Calculated properties

| formula | symmetry | case | theory | remark | shortest As–C bond length, q = +5 [Å] | shortest As–Si bond length, q = +2 [Å] | shortest As–Si bond length, q = +1 [Å] | shortest As–Si bond length, q = 0 [Å] | shortest As–Si bond length, q = -1 [Å] |
|---|---|---|---|---|---|---|---|---|---|
| 4H-SiC | P63mc | interstitial As | DD-RSH-CAM | the guest may have taken a host atom's site; this charge state isn't settled | 1.90 | 2.20 | 2.21 | 2.20 | 2.19 |